Computed values

1. Mg2Ni3Ga (P6_3/mmc): r²SCAN resistivity times mean free path along worst axis 20.1 ×10⁻¹⁶ Ω m²
2. MgPd6Cu2 (P-3m1): r²SCAN resistivity times mean free path along worst axis 15.6 ×10⁻¹⁶ Ω m²
3. Ag5Al (P2/m): r²SCAN resistivity times mean free path along worst axis 11.6 ×10⁻¹⁶ Ω m²
4. Y2Cu2Ga (C2/c): r²SCAN resistivity times mean free path along worst axis 30.6 ×10⁻¹⁶ Ω m²
5. Ac5Am (Cmmm): r²SCAN resistivity times mean free path along worst axis 30.7 ×10⁻¹⁶ Ω m², spin polarisation of current 11 %
6. Y3Sc (P-6m2): r²SCAN resistivity times mean free path along worst axis 25.9 ×10⁻¹⁶ Ω m², spin polarisation of current 30 %
7. Pd3Ag4Au (Immm): r²SCAN resistivity times mean free path along worst axis 14.0 ×10⁻¹⁶ Ω m²
8. YHfZn4 (Pmmm): r²SCAN resistivity times mean free path along worst axis 16.7 ×10⁻¹⁶ Ω m²